DFT results

With PBE, we obtain for rutile MoO2 in P42/mnm (+3.6% uniaxial strain along [001]) (remark: doubtful) a DOS near E_F (about ±0.2 eV) of 0.235 states/eV per atom and a spin polarization near the Fermi level of 82.75 %.
With r2SCAN, we obtain for Hf₂TaNb₂C₅ in C2/m, #12 (+2.25% shear strain between [100] and [010]) a DOS near E_F (about ±0.2 eV) of 0.304 states/eV per atom, a ΔE vs. the undeformed cell of 4.449 meV atom⁻¹ and a τ of 5.468 GPa.
With r2SCAN, we obtain for Si3NbC4 in Cmmm a DOS near E_F (about ±0.2 eV) of 0.191 states/eV per atom.
With PBE, we obtain for Ni5Ga3 in Cmmm (+1% uniaxial strain along [100]) a DOS near E_F (about ±0.2 eV) of 0.486 states/eV per atom, a ΔE vs. the undeformed cell of 0.231 meV atom⁻¹ and a uniaxial stress (+ tensile, − compressive) of 0.906 GPa.